DFT results

P-3m1 PtTe2(0001) on P-3c1 Mg4Nb2O9(0001) was studied in r²SCAN+rVV10, where its shortest nearest-neighbor distance across the interface equals 2.98 Å and its interfacial dipole equals 0.282 eV. Within r²SCAN+rVV10, the hexagonal Ta5N6(0001)/cubic SiC2N4(111) interface is found to have a shortest nearest-neighbor distance across the interface of 2.03 Å. the orthorhombic SrZnO2(100)/cubic Si(111) interface, lattice match 2 was studied in r²SCAN+rVV10, where its shortest nearest-neighbor distance across the interface equals 1.62 Å. Within r²SCAN+rVV10, C2/m Ni3Sn4(001) on F-43m InSb(110) is found to have a shortest nearest-neighbor distance across the interface of 2.48 Å and an interfacial dipole of 0.0323 eV. Within r²SCAN+rVV10, the L12 Ni3Si(100)/monoclinic HfO2(10-1) interface is found to have a shortest nearest-neighbor distance across the interface of 1.91 Å and an interfacial dipole of 0.888 eV. the face-centered cubic Pb(100)/monoclinic CaGa4O7(110) interface was studied in r²SCAN+rVV10, where its shortest nearest-neighbor distance across the interface equals 2.27 Å and its interfacial dipole equals -0.480 eV. the B32 LiGa(110)/t-HfO2(100) interface was studied in r²SCAN+rVV10, where its shortest nearest-neighbor distance across the interface equals 1.81 Å and its interfacial dipole equals 1.16 eV. Within r²SCAN+rVV10, Fm-3m Au(111) on C2/c BiO2(111), fit 2 is found to have a shortest nearest-neighbor distance across the interface of 2.13 Å and an interfacial dipole of -0.974 eV. the cubic LuMg(100)/orthorhombic Sr3GeO(010) interface, lattice match 3 was studied in r²SCAN+rVV10, where its shortest nearest-neighbor distance across the interface equals 2.13 Å and its interfacial dipole equals 1.24 eV. Within r²SCAN+rVV10, the cubic C(110)/orthorhombic GdAlO3(100) interface, lattice match 2 is found to have a shortest nearest-neighbor distance across the interface of 1.41 Å. Within r²SCAN+rVV10, the α-Al(100)/cubic Y2O3(110) interface is found to have a shortest nearest-neighbor distance across the interface of 1.78 Å and an interfacial dipole of 2.64 eV. the CsCl-type ErMg(111)/grossite CaAl4O7(100) interface was studied in r²SCAN+rVV10, where its shortest nearest-neighbor distance across the interface equals 2.11 Å and its interfacial dipole equals 0.684 eV. the cubic YMg(100)/t-ZrO2(100) interface was studied in r²SCAN+rVV10, where its shortest nearest-neighbor distance across the interface equals 2.25 Å and its interfacial dipole equals 0.811 eV. Fm-3m NbN(100) on Fm-3m NaCl(100) was studied in r²SCAN+rVV10, where its shortest nearest-neighbor distance across the interface equals 2.65 Å and its interfacial dipole equals 0.681 eV. Within r²SCAN+rVV10, I4/mmm Mn2Au(001) on Pm-3m Ca3PN(100) is found to have a shortest nearest-neighbor distance across the interface of 1.82 Å and an interfacial dipole of 1.72 eV. Within r²SCAN+rVV10, Pnma Ni2Si(100) on Fm-3m CaF2(111) is found to have a shortest nearest-neighbor distance across the interface of 1.99 Å and an interfacial dipole of 1.40 eV. Pm-3m LaPd3(110) on P4/nmm LiOH(001) was studied in r²SCAN+rVV10, where its shortest nearest-neighbor distance across the interface equals 2.17 Å and its interfacial dipole equals 1.84 eV. Within r²SCAN+rVV10, the face-centered cubic Au(110)/orthorhombic BaZnOS(011) interface, lattice match 3 is found to have a shortest nearest-neighbor distance across the interface of 2.42 Å and an interfacial dipole of 1.48 eV. the tetragonal TaO2(100)/monoclinic Ba2ZnO3(001) interface, lattice match 2 was studied in r²SCAN+rVV10, where its shortest nearest-neighbor distance across the interface equals 1.84 Å and its interfacial dipole equals 2.86 eV. Within r²SCAN+rVV10, the hexagonal TaSi2(10-10)/trigonal SiO2(01-11) interface, lattice match 2 is found to have a shortest nearest-neighbor distance across the interface of 1.90 Å and an interfacial dipole of -0.559 eV. Within r²SCAN+rVV10, Pnma NiGe(101) on Fm-3m K2O(111) is found to have a shortest nearest-neighbor distance across the interface of 3.27 Å and an interfacial dipole of 2.88 eV. Fd-3m TiW(100) [bcc (100)] on P21212 As2SO6(001) was studied in r²SCAN+rVV10, where its shortest nearest-neighbor distance across the interface equals 1.80 Å and its interfacial dipole equals -2.50 eV. the cubic LaRh2(110)/orthorhombic LiB3O5(100) interface was studied in r²SCAN+rVV10, where its shortest nearest-neighbor distance across the interface equals 2.18 Å and its interfacial dipole equals -0.646 eV. Within r²SCAN+rVV10, the hexagonal BaAg5(0001)/hexagonal MoSe2(0001) interface is found to have a shortest nearest-neighbor distance across the interface of 2.77 Å and an interfacial dipole of -0.161 eV.